Simulation summary

BiNi₆V (P4/mmm), -3% biaxial strain in the (001) plane, other dimensions held
functional: SevenNet-0 (machine-learned potential)
E(ε) − E(0): 28.76 meV/atom
mean in-plane stress (negative in compression): -13.69 GPa

CaSe₃Sn₂ (Immm), +2.25% shear strain between [001] and [010]
functional: PET-OMat-S+D3(BJ) (machine-learned potential)
E(ε) − E(0): 0.574 meV/atom
τ_shear: 0.311 GPa

CsH₄Rb₃Se₄ (P1), -3% uniaxial strain along [100], other dimensions held
functional: PBEsol
E(ε) − E(0): 2.741 meV/atom
axial stress under uniaxial loading (tensile positive): -1.074 GPa

As₃In₄Sb (R3m), -0.5% biaxial strain in the (0001) plane
functional: N12
E(ε) − E(0): 0.537 meV/atom
mean in-plane stress (negative in compression): -0.538 GPa

Pb₃SeSn₂Te₄ (R3̄m), +1.6% biaxial strain in the (11-20) plane, other dimensions held
functional: PBEsol
E(ε) − E(0): 5.427 meV/atom
mean in-plane stress (negative in compression): 1.662 GPa

Ge₃Si (P4̄m2), +3% uniaxial strain along [001], other dimensions held
functional: r2SCAN-L
E(ε) − E(0): 8.431 meV/atom
axial stress under uniaxial loading (tensile positive): 3.452 GPa

GaInSe₂Te (Cm), -2.25% biaxial strain in the (001) plane
functional: LDA
E(ε) − E(0): 9.274 meV/atom
mean in-plane stress (negative in compression): -2.468 GPa

Cr₃V₂ (I4/mmm), -0.5% biaxial strain in the (110) plane
functional: MACE-MPA-0 (machine-learned potential)
E(ε) − E(0): 0.701 meV/atom
mean in-plane stress (negative in compression): -1.829 GPa

AuIrS2 (R-3m), -2% uniaxial strain along [0001]
functional: r2SCAN-L
E(ε) − E(0): 6.069 meV/atom
axial stress under uniaxial loading (tensile positive): -4.821 GPa

BiFTe (P6₃mc), -1% biaxial strain in the (0001) plane
functional: AM05
E(ε) − E(0): 1.379 meV/atom
mean in-plane stress (negative in compression): -0.798 GPa

laitakarite (Bi₄Se₃), +3% biaxial strain in the (0001) plane, other dimensions held
functional: rVV10
E(ε) − E(0): 16.75 meV/atom
mean in-plane stress (negative in compression): 2.660 GPa

AlFe (Imma), +2% biaxial strain in the (001) plane
functional: PET-OMat-S (machine-learned potential)
E(ε) − E(0): 6.976 meV/atom
mean in-plane stress (negative in compression): 4.376 GPa